Simulation summary

formula	system	theory	remark	C_Q(⁷¹Ga) [MHz]
low-density non-crystalline InGaZnO4 (mass density 5.53 g/cm³)	Ga atom (bonded to 6 O; to 5 O without the defect; 3.51 Å from the defect) at interstitial H (charge -1; as H on metal; nearest metals Ga at 1.6 Å, Zn at 1.7 Å, Ga at 3.1 Å, Ga at 3.1 Å and Ga at 3.1 Å)	LAK on r2SCAN geometries	such values missed their lab check; a learned potential made the glass; usually not the lowest form at this charge; the sign means little, as η is near 1	-18.3